Calculated properties

Ba2ZnSeO6 [No. 225] | BEEF-vdW | formation enthalpy: -1.78 eV per atom
Hf2Se3 [No. 15] | PBEsol | formation enthalpy: -1.25 eV per atom
Sr3CaCd4P6 [No. 8] | r2SCAN | formation enthalpy: -0.86 eV per atom
Ti3MoCo2Si3 [No. 38] | LDA (remark: doubtful: it includes the strain energy of another functional's geometry) | formation enthalpy: -0.81 eV per atom
V2Co3Ni [C2] | MACE-MPA-0 (machine-learned potential) | formation enthalpy: -0.10 eV per atom
Zn2SiF8 [No. 12] | HSE06 | formation enthalpy: -2.81 eV per atom
Sr4Cu3Pd [No. 6] | PBEsol | formation enthalpy: -0.19 eV per atom
Ru2PtAg [No. 160] | r2SCAN | formation enthalpy: 0.11 eV per atom